First-principles data

| compound | symmetry | system | functional | volume [Å3/atom] |
|---|---|---|---|---|
| BaCaPd2O5 | R3, rhombohedral | - | DFT-r2SCAN | 15.2 |
| SrBi2MgSe5 | Pnma, orthorhombic | spin-paired calculation | DFT-r2SCAN | 27.6 |